DFT results

Within HISS, an O vacancy near the o-Hf0.5Zr0.5O2(100)/a-SiO2 interface (d_int = 1.9 Å (in a-SiO2, from interface #1)) (remark: one site in one model; the defect moves or rebonds away from this site; a nearby site is lower; a lower state of another sort isn't counted; the same calculation in HSE06 missed its lab check) is found to have a transition level above valence band of orthorhombic Hf0.5Zr0.5O2 (+2/0) of 3.02 eV.